## Au2 La4 N1 (I4/mmm, tetragonal)
r2SCAN results
intraband plasma frequency: 3.00 eV
r.m.s. Fermi speed: 3.56 ×10⁵ m/s
ρλ: 21.7 ×10⁻¹⁶ Ω m²
min. plasma freq.: 1.43 eV
largest intraband plasma frequency: 3.53 eV
electrical resistivity times electron mean free path (ρ·λ) for transport along the best axis: 16.0 ×10⁻¹⁶ Ω m²

## Al6 Hf1 Sc5 (Immm, orthorhombic)
r2SCAN results
intraband plasma frequency: 3.02 eV
r.m.s. Fermi speed: 3.87 ×10⁵ m/s
ρλ: 22.9 ×10⁻¹⁶ Ω m²
min. plasma freq.: 2.75 eV
largest intraband plasma frequency: 3.18 eV
electrical resistivity times electron mean free path (ρ·λ) for transport along the best axis: 21.2 ×10⁻¹⁶ Ω m²

## Ni1 Zn11 Zr1 (C2/m, monoclinic)
r2SCAN results
intraband plasma frequency: 4.65 eV
r.m.s. Fermi speed: 6.46 ×10⁵ m/s
ρλ: 15.7 ×10⁻¹⁶ Ω m²
min. plasma freq.: 4.12 eV
largest intraband plasma frequency: 5.47 eV
electrical resistivity times electron mean free path (ρ·λ) for transport along the best axis: 12.0 ×10⁻¹⁶ Ω m²

## Pt1 Se1 Y2 (R-3m, rhombohedral)
r2SCAN results
intraband plasma frequency: 3.47 eV
r.m.s. Fermi speed: 3.90 ×10⁵ m/s
ρλ: 17.9 ×10⁻¹⁶ Ω m²
min. plasma freq.: 3.44 eV
largest intraband plasma frequency: 3.49 eV
electrical resistivity times electron mean free path (ρ·λ) for transport along the best axis: 17.8 ×10⁻¹⁶ Ω m²

## Cu2ZnGa (Pmmn)
r2SCAN results
intraband plasma frequency: 7.73 eV
r.m.s. Fermi speed: 11.6 ×10⁵ m/s
ρλ: 9.87 ×10⁻¹⁶ Ω m²
min. plasma freq.: 7.27 eV
largest intraband plasma frequency: 8.36 eV
electrical resistivity times electron mean free path (ρ·λ) for transport along the best axis: 8.73 ×10⁻¹⁶ Ω m²

## Sc5Cu4Ga (P4/mmm)
r2SCAN results
intraband plasma frequency: 4.44 eV
r.m.s. Fermi speed: 4.45 ×10⁵ m/s
ρλ: 11.6 ×10⁻¹⁶ Ω m²
min. plasma freq.: 3.65 eV
largest intraband plasma frequency: 4.79 eV
electrical resistivity times electron mean free path (ρ·λ) for transport along the best axis: 10.1 ×10⁻¹⁶ Ω m²

## Rh3PdGe2 (Pmc21)
r2SCAN results
intraband plasma frequency: 2.92 eV
r.m.s. Fermi speed: 2.75 ×10⁵ m/s
ρλ: 17.9 ×10⁻¹⁶ Ω m²
min. plasma freq.: 2.31 eV
largest intraband plasma frequency: 3.77 eV
electrical resistivity times electron mean free path (ρ·λ) for transport along the best axis: 12.0 ×10⁻¹⁶ Ω m²

## Al3 Sc1 Y2 (P4/mmm, tetragonal)
r2SCAN results
intraband plasma frequency: 3.43 eV
r.m.s. Fermi speed: 4.94 ×10⁵ m/s
ρλ: 22.2 ×10⁻¹⁶ Ω m²
min. plasma freq.: 2.99 eV
largest intraband plasma frequency: 3.62 eV
electrical resistivity times electron mean free path (ρ·λ) for transport along the best axis: 20.2 ×10⁻¹⁶ Ω m²